Computed values

Formula  Case  Method  Remark  Result
methylated amorphous SiO2 (a model of SiOCH), with 2.8 Si-CH3 and 1.4 OH per nm²  tricarbonyl(trimethylenemethane)ruthenium adsorbed on a full inhibitor layer of butyltrihydroxysilane (bound by Si(nBu)(OH)3 → SiC4H11O3* + H*; 2.8 per nm²), 1.45 nm² cell  rev-vdW-DF2//r2SCAN+rVV10  not checked against measurements; one patch of a glass that a learned potential made; the slab may have a lower form  energy change on adsorption of the intact molecule (negative if bound) -0.55 eV
a-InGaZnO<sub>4</sub> (cooling rate 270 K/ps)  Zn atom (bonded to 4 O; 3.30 Å from the defect) at an O vacancy holding one H (charge +1; as H on metal; the missing O was bonded to 2 In and 1 Ga; nearest metals Ga at 1.9 Å, In at 2.3 Å, In at 2.6 Å, Zn at 2.8 Å and In at 3.1 Å)  HSE06 on r2SCAN geometries  such values missed their lab check; a learned potential made the glass  zinc-67 quadrupolar coupling C_Q 44.2 MHz